DFT results

r²SCAN+SOC run on orthorhombic Ga4Al3N4As3 (Imm2, #44) finished: near-Fermi-level density of states (DOS, window half-width ≈ 0.4 eV) = 0.070 states/eV per atom